MnP-type IrSi (space group Pnma)
functional: r²SCAN
states at the Fermi level per eV per atom of its element (Ir 5d): 0.50
states at the Fermi level per eV per atom of its element (Si 3p): 0.12

V5Mo4Fe (space group P4/mmm)
functional: r²SCAN
states at the Fermi level per eV per atom of its element (V 3d): 0.51
states at the Fermi level per eV per atom of its element (Mo 4d): 0.38
states at the Fermi level per eV per atom of its element (Fe 3d): 0.31

ScAgBi2 (space group P4/mmm)
functional: r²SCAN
states at the Fermi level per eV per atom of its element (Sc 3d): 0.95
states at the Fermi level per eV per atom of its element (Ag 4d): 0.038
states at the Fermi level per eV per atom of its element (Bi 6s): 0.031
states at the Fermi level per eV per atom of its element (Bi 6p): 0.40

ScSeS (space group P21)
functional: r²SCAN
states at the Fermi level per eV per atom of its element (Sc 3d): 0.024
states at the Fermi level per eV per atom of its element (Se 4p): 0.14
states at the Fermi level per eV per atom of its element (S 3p): 0.008

NbOsTe4 (space group Pmn21)
functional: r²SCAN+rVV10
states at the Fermi level per eV per atom of its element (Os 5d): 0.65
states at the Fermi level per eV per atom of its element (Nb 4d): 0.40
states at the Fermi level per eV per atom of its element (Te 5s): 0.010
states at the Fermi level per eV per atom of its element (Te 5p): 0.28

Zr2Ir2Al (space group Immm)
functional: r²SCAN
states at the Fermi level per eV per atom of its element (Zr 4d): 0.98
states at the Fermi level per eV per atom of its element (Ir 5d): 0.33
states at the Fermi level per eV per atom of its element (Al 3p): 0.41

PtAg2Au9 (space group P4/mmm)
functional: r²SCAN
states at the Fermi level per eV per atom of its element (Pt 5d): 0.25
states at the Fermi level per eV per atom of its element (Ag 4d): 0.031
states at the Fermi level per eV per atom of its element (Au 5d): 0.080

Zr2Ni6Cu (space group C2/m)
functional: r²SCAN
states at the Fermi level per eV per atom of its element (Zr 4d): 0.68
states at the Fermi level per eV per atom of its element (Ni 3d): 0.62
states at the Fermi level per eV per atom of its element (Cu 3d): 0.15

Sc5Al2Bi (space group I4/mcm)
functional: r²SCAN
states at the Fermi level per eV per atom of its element (Sc 3d): 0.86
states at the Fermi level per eV per atom of its element (Al 3p): 0.19
states at the Fermi level per eV per atom of its element (Bi 6s): 0.010
states at the Fermi level per eV per atom of its element (Bi 6p): 0.038

VRh2Pd (space group P4/mmm)
functional: r²SCAN
states at the Fermi level per eV per atom of its element (V 3d): 1.05
states at the Fermi level per eV per atom of its element (Rh 4d): 0.96
states at the Fermi level per eV per atom of its element (Pd 4d): 0.60

TiMoP2 (space group Imm2)
functional: r²SCAN
states at the Fermi level per eV per atom of its element (Ti 3d): 0.18
states at the Fermi level per eV per atom of its element (Mo 4d): 0.21
states at the Fermi level per eV per atom of its element (P 3p): 0.030

Y4Sc2Zn3C3 (space group C2/c)
functional: r²SCAN
states at the Fermi level per eV per atom of its element (Y 4d): 0.88
states at the Fermi level per eV per atom of its element (Sc 3d): 0.93
states at the Fermi level per eV per atom of its element (Zn 3d): 0.010
states at the Fermi level per eV per atom of its element (C 2p): 0.10

Hf4V2C3S3 (space group C2/c)
functional: r²SCAN
states at the Fermi level per eV per atom of its element (Hf 5d): 0.37
states at the Fermi level per eV per atom of its element (V 3d): 0.69
states at the Fermi level per eV per atom of its element (C 2p): 0.045
states at the Fermi level per eV per atom of its element (S 3p): 0.049

Sc3Ni8Ir (space group R3m)
functional: r²SCAN
states at the Fermi level per eV per atom of its element (Sc 3d): 0.45
states at the Fermi level per eV per atom of its element (Ni 3d): 0.78
states at the Fermi level per eV per atom of its element (Ir 5d): 1.06

L21 Au2ZrIn
functional: r²SCAN
states at the Fermi level per eV per atom of its element (Au 5d): 0.062
states at the Fermi level per eV per atom of its element (Zr 4d): 0.67
states at the Fermi level per eV per atom of its element (In 5s): 0.019
states at the Fermi level per eV per atom of its element (In 5p): 0.22

CaYB12 (space group P4/mmm)
functional: r²SCAN
states at the Fermi level per eV per atom of its element (Ca 3d): 0.090
states at the Fermi level per eV per atom of its element (Y 4d): 0.39
states at the Fermi level per eV per atom of its element (B 2p): 0.039

TaNb6Ga (space group Pm-3)
functional: r²SCAN
states at the Fermi level per eV per atom of its element (Ta 5d): 0.66
states at the Fermi level per eV per atom of its element (Nb 4d): 0.76
states at the Fermi level per eV per atom of its element (Ga 4s): 0.014
states at the Fermi level per eV per atom of its element (Ga 4p): 0.13

Mg6AgIn2 (space group C2/m)
functional: r²SCAN
states at the Fermi level per eV per atom of its element (Ag 4d): 0.041
states at the Fermi level per eV per atom of its element (In 5s): 0.071
states at the Fermi level per eV per atom of its element (In 5p): 0.50

SrGa2H2 (space group P-3m1)
functional: r²SCAN
states at the Fermi level per eV per atom of its element (Sr 4d): 0.070
states at the Fermi level per eV per atom of its element (Ga 4s): 0.001
states at the Fermi level per eV per atom of its element (Ga 4p): 0.044
states at the Fermi level per eV per atom of its element (H 1s): 0.002

SmCu2Si2 (space group I4/mmm)
functional: r²SCAN
states at the Fermi level per eV per atom of its element (Sm 5d): 0.39
states at the Fermi level per eV per atom of its element (Cu 3d): 0.085
states at the Fermi level per eV per atom of its element (Si 3p): 0.23

Hf4Rh7Si6 (space group Im-3m)
functional: r²SCAN
states at the Fermi level per eV per atom of its element (Hf 5d): 0.42
states at the Fermi level per eV per atom of its element (Rh 4d): 0.36
states at the Fermi level per eV per atom of its element (Si 3p): 0.10

YMgPd2In4 (space group Amm2)
functional: r²SCAN
states at the Fermi level per eV per atom of its element (Y 4d): 0.68
states at the Fermi level per eV per atom of its element (Pd 4d): 0.14
states at the Fermi level per eV per atom of its element (In 5s): 0.055
states at the Fermi level per eV per atom of its element (In 5p): 0.35

Pd2Se3S (space group C2/m)
functional: r²SCAN+rVV10
states at the Fermi level per eV per atom of its element (Pd 4d): 0.31
states at the Fermi level per eV per atom of its element (Se 4p): 0.37
states at the Fermi level per eV per atom of its element (S 3p): 0.38

Mg3RhIn2 (space group Cmmm)
functional: r²SCAN
states at the Fermi level per eV per atom of its element (Rh 4d): 0.52
states at the Fermi level per eV per atom of its element (In 5s): 0.095
states at the Fermi level per eV per atom of its element (In 5p): 0.45

CaEuAu2Ge2 (space group Imm2)
functional: r²SCAN
states at the Fermi level per eV per atom of its element (Ca 3d): 0.24
states at the Fermi level per eV per atom of its element (Eu 5d): 0.51
states at the Fermi level per eV per atom of its element (Eu 4f): 0.41
states at the Fermi level per eV per atom of its element (Au 5d): 0.051
states at the Fermi level per eV per atom of its element (Ge 4s): 0.032
states at the Fermi level per eV per atom of its element (Ge 4p): 0.21

LaY2Al (space group P4/mmm)
functional: r²SCAN
states at the Fermi level per eV per atom of its element (La 5d): 0.68
states at the Fermi level per eV per atom of its element (La 4f): 0.087
states at the Fermi level per eV per atom of its element (Y 4d): 0.61
states at the Fermi level per eV per atom of its element (Al 3p): 0.27

BaCo8P4 (space group I4/m)
functional: r²SCAN
states at the Fermi level per eV per atom of its element (Ba 5d): 0.27
states at the Fermi level per eV per atom of its element (Co 3d): 0.81
states at the Fermi level per eV per atom of its element (P 3p): 0.21

CaCu9Ge4 (space group I4/mcm)
functional: r²SCAN
states at the Fermi level per eV per atom of its element (Ca 3d): 0.27
states at the Fermi level per eV per atom of its element (Cu 3d): 0.062
states at the Fermi level per eV per atom of its element (Ge 4s): 0.027
states at the Fermi level per eV per atom of its element (Ge 4p): 0.24

Ti3TaC4 (space group Cmmm)
functional: r²SCAN
states at the Fermi level per eV per atom of its element (Ti 3d): 0.29
states at the Fermi level per eV per atom of its element (Ta 5d): 0.24
states at the Fermi level per eV per atom of its element (C 2p): 0.13

Sr8Pd5Au (space group I-4)
functional: r²SCAN
states at the Fermi level per eV per atom of its element (Sr 4d): 0.42
states at the Fermi level per eV per atom of its element (Pd 4d): 0.052
states at the Fermi level per eV per atom of its element (Au 5d): 0.022

CeAm2O4 (space group Pbam)
functional: r²SCAN+U
states at the Fermi level per eV per atom of its element (Ce 5d): 0.031
states at the Fermi level per eV per atom of its element (Ce 4f): 3.00
states at the Fermi level per eV per atom of its element (Am 6d): 0.047
states at the Fermi level per eV per atom of its element (Am 5f): 2.20
states at the Fermi level per eV per atom of its element (O 2p): 0.082

Y2NiIr (space group P21/m)
functional: r²SCAN
states at the Fermi level per eV per atom of its element (Y 4d): 0.44
states at the Fermi level per eV per atom of its element (Ni 3d): 0.36
states at the Fermi level per eV per atom of its element (Ir 5d): 0.26